First-principles data

Compound & Space group & Case & Functional & Remark & Result & measured \\
\hline
SrCuP & P6$_3$/mmc & - & RPBE+D3+SOC & doubtful & mean density of states in a window of roughly ±0.2 eV centred on E$_F$ 0.077 states/eV per atom & - \\
Sn$_2$Si$_3$ & Cm & -1% (001) biaxial strain & LDA & - & ΔE vs. the undeformed cell 1.979 meV/atom; average in-plane stress (tensile positive) -1.288 GPa & - \\
B2 PdAl & - & at a pressure of 20 GPa & PBEsol & without LO-TO splitting & highest-frequency Γ mode without LO–TO splitting 298 cm⁻¹ & - \\
aluminum arsenide & Pa$\bar{3}$ & - & B3LYP & - & calculated band gap 1.50 eV & AlAs (zincblende, F-43m): band gap = 2.13 eV (300 K) \\